Computed values

Q: What does r2SCAN+rVV10 give for Ta4MoSe10 (R3m)?
A: The lattice constant a is 3.424 Å, the lattice constant c is 96.75 Å, the density is 8.160 g/cm³ and the mean distance to the nearest neighbour is 2.581 Å.

Q: What does rVV10 give for S7O6F30 (R-3)?
A: The formation energy is -1.46 eV per atom.

Task: estimate the HSEsol result for Zr3Bi2Sb (Cmcm).
Answer: density of states within about 0.4 eV of the Fermi level 0.436 states/eV per atom

Q: What does DFT (PBEsol) give for Ta2MnPd9 (I4/mmm) (-1.2% uniaxial strain along [100]) (remark: not the ground state)?
A: The magnetic moment is 0.41 μB per atom.

Task: estimate the r2SCAN meta-GGA result for ordered Mg3Pd4Sb0.5As0.5 (P2/m) (biaxially strained by +1% in the (001) plane, cell otherwise fixed).
Answer: density of states within about 0.4 eV of the Fermi level 0.323 states/eV per atom, energy relative to the unstrained cell 2.561 meV/atom and mean in-plane stress, positive in tension 2.529 GPa

Q: What does PBE0@PBE give for ordered WSSe0.5Te0.5 (P3m1)?
A: The calculated band gap is 1.79 eV.

Task: estimate the r2SCAN meta-GGA result for ordered In0.75Ga0.25P0.75As0.25 (P3m1).
Answer: formation energy -0.36 eV per atom

Q: What does LAK give for Hf2RuPdP2 (Ama2)?
A: The electron effective mass is 0.61 electron masses.

Q: What does r2SCAN+rVV10 give for WSbBi (I4/mmm)?
A: The calculated band gap is 0.00 eV.

Task: estimate the r2SCAN+rVV10 result for ordered SnS0.5Te0.5 (P4/mmm).
Answer: calculated band gap 0.00 eV

Task: estimate the HISS result for LiSc2BiO6 (R3) (biaxially strained by -2.25% in the (0001) plane, cell otherwise fixed).
Answer: electron effective mass 0.83 electron masses

Q: What does HSE12 give for BaBiN3 (Pm-3m)?
A: The calculated band gap is 0.00 eV.

Q: What does DFT-LDA give for In4SnC2S (P-6m2) (remark: doubtful: it includes the strain energy of another functional's geometry)?
A: The formation energy is 0.50 eV per atom.

Q: What does SevenNet-l3i5 (machine-learned potential) give for Co4AuSn5 (P4/mmm) (remark: without LO-TO splitting)?
A: The highest zone-center phonon is 169 cm⁻¹.

Task: estimate the N12 result for LiVPtZn (F-43m) (on the lattice of LiNbPtZn).
Answer: bulk modulus 97 GPa

Q: What does DFT-LDA give for BaAuSeF (P4/nmm)?
A: The formation energy is -2.01 eV per atom.

Task: estimate the DFT (PBEsol) result for CoNi2Pd2Cu3 (P4mm).
Answer: magnetic moment 0.40 μB per atom

Task: estimate the HSE06 hybrid DFT result for Na2BrI (R-3m).
Answer: calculated band gap 4.35 eV

Q: What does rev-vdW-DF2 give for Ni2SSe2 (R-3m) (under 1.5 GPa)?
A: The density of states within about 0.2 eV of the Fermi level is 0.612 states/eV per atom.

Task: estimate the DFT (PBEsol) result for Ni2SnSb (P-6m2).
Answer: bulk modulus 132 GPa

Q: What does TASK give for VNi7Ge2 (I4/mmm) (under 4 GPa)?
A: The calculated band gap is 0.00 eV.

Task: estimate the PET-OMat-S+D3(BJ) (machine-learned potential) result for C10H4F3NO2S (P21/c) (under 8 GPa) (remark: without LO-TO splitting).
Answer: highest zone-center phonon 3309 cm⁻¹

Q: What does DFT (PBEsol) give for Ca5Ga2P4 (Cmce) (under 2 GPa)?
A: The volume is 24.9 Å³ per atom.

Q: What does SCAN give for Ca2AuP (Cmcm)?
A: The calculated band gap is 0.00 eV.